{"compound": "Nb2MoNi", "space_group": "P4/mmm, tetragonal", "method": "DFT (r2SCAN)", "elastic constant C13 [GPa]": 136.0, "elastic constant C33 [GPa]": 323.1, "elastic constant C44 [GPa]": 45.08, "Poisson's ratio (Hill average)": 0.369, "longitudinal speed of sound in a polycrystal [km/s]": 5.639, "transverse speed of sound in a polycrystal [km/s]": 2.571}
{"compound": "ordered In0.75Ga0.25P", "space_group": "R-3m, rhombohedral", "method": "DFT (PBEsol)", "volume [Å³ per atom]": 19.4}
{"compound": "Cr", "space_group": "Fm-3m", "method": "ADP (force field)", "energy relative to the bcc structure [meV/atom]": 86.17}
{"compound": "WAl2OF5", "space_group": "I4mm, tetragonal", "method": "DFT-LDA", "remark": "doubtful: the average over energy may be far from the value at the Fermi level itself, and can even change the other way", "density of states within about 0.2 eV of the Fermi level [states/eV per atom]": 0.590}
{"compound": "CdCrRh2", "space_group": "P4/mmm, tetragonal", "method": "PET-OMat-S (machine-learned potential)", "volume [Å³ per atom]": 15.0}
{"compound": "Pb3Te4", "space_group": "C2/m", "method": "DFT (PBEsol)", "mean distance from the Pb site to its 6 nearest neighbours [Å]": 3.210}
{"compound": "RuN4", "space_group": "P-1, triclinic", "method": "r2SCAN+D3(BJ)", "calculated band gap [eV]": 0.00}
{"compound": "Pd3Cu7", "space_group": "C2/m, monoclinic", "method": "r2SCAN+D3(BJ)", "volume [Å³ per atom]": 12.3}